First-principles data

Calculations on orthorhombic In₂GaAsSb₂ (Imm2) with GGA-PBE yield a mean atomic volume of 32 Å3/atom.

Calculations on tetragonal AgAlCl₄ (silver tetrachloroaluminate) (P-42c) with GGA-PBE yield a mean atomic volume of 31 Å3/atom.

Calculations on Ga2SbAs (P-4m2) (+3% biaxial strain in the (100) plane) with MACE-MPA-0 (machine-learned potential) yield a mean atomic volume of 28 Å3/atom.

With r2SCAN+D3(BJ), we obtain for TaNbW2Se8 (Pmm2) (-2.4% biaxial strain in the (010) plane) a mean atomic volume of 20 Å3/atom.

With GGA-PBEsol, we obtain for monoclinic ordered In₀.₅Ga₀.₅N (Cm) a mean atomic volume of 13 Å3/atom.

With MACE-MPA-0 (machine-learned potential), we obtain for Nb₂CAs MAX phase a mean atomic volume of 15 Å3/atom.

Calculations on In2GaAlO6 (P-6m2) (at 6 GPa) with RPBE yield a mean atomic volume of 12 Å3/atom.

With rev-vdW-DF2, we obtain for Pb2SnI6 (P3m1) (+1.5% biaxial strain in the (0001) plane) a mean atomic volume of 42 Å3/atom.